Po2Te3 (space group P3121)
functional: r²SCAN+rVV10
incompressibility: 29 GPa